Simulation summary

Task: estimate the r²SCAN molecular dynamics result for one impact of a neutral 25 eV H atom on bare α-SiO₂ (quartz) (0001), siloxane-closed (incident along the normal, aimed at a point 0.1 Å from the highest Si atom, on a line that passes 1.57 Å from O at the top and 1.51 Å from O 0.1 Å below the top, slab at 0 K, depths below the host's highest atom, negative above it) (remark: the pseudopotentials make the closest collision's repulsion too low; one trajectory, not a mean).
Answer: projectile kinetic energy at 0.1 fs 25.02 eV, projectile kinetic energy at 1 fs 24.89 eV, projectile kinetic energy at 2 fs 24.24 eV, projectile kinetic energy at 2.9 fs 20.73 eV, projectile kinetic energy at 4.1 fs 0.56 eV and projectile kinetic energy at 4.6 fs 9.97 eV

Task: estimate the r²SCAN molecular dynamics result for one impact of a neutral 25 eV Ar atom on initially bare W(110), after adding 14.2 F per nm² (incident along the normal, aimed at a point 0.1 Å from the middle of the widest gap between the top atoms, on a line that passes 1.92 Å from F 1.6 Å above the top and 1.74 Å from F 1.2 Å above the top, slab at 0 K, depths below the host's highest atom, negative above it) (remark: one trajectory, not a mean).
Answer: projectile kinetic energy at 40.9 fs 5.45 eV, projectile kinetic energy at 51.5 fs 7.71 eV, projectile kinetic energy at 61.9 fs 8.58 eV, projectile kinetic energy at 71.9 fs 8.92 eV, projectile kinetic energy at 81.7 fs 9.00 eV and projectile kinetic energy at 91.6 fs 9.00 eV

Task: estimate the r²SCAN molecular dynamics result for one impact of a neutral 25 eV Kr atom on bare m-HfO₂(-111) surface (incident along the normal, aimed at a point 0.1 Å from the highest Hf atom, on a line that passes 1.69 Å from O at the top and 0.10 Å from Hf 0.9 Å below the top, slab at 0 K, depths below the host's highest atom, negative above it) (remark: the total energy wasn't well conserved; one trajectory, not a mean).
Answer: projectile kinetic energy at 58.7 fs 4.18 eV, projectile kinetic energy at 76.7 fs 5.31 eV, projectile kinetic energy at 94.4 fs 5.45 eV and projectile kinetic energy at 112.7 fs 5.44 eV

Q: What does r²SCAN molecular dynamics give for one impact of a neutral 25 eV Ar atom on bare Si(100), with buckled dimers (p(2×2)) (incident at 75° from the normal, on a line that passes 1.56 Å from Si at the top and 1.55 Å from Si 0.7 Å below the top, slab at 0 K, depths below the host's highest atom, negative above it) (remark: one trajectory, not a mean)?
A: The projectile kinetic energy at 180.9 fs is 20.07 eV.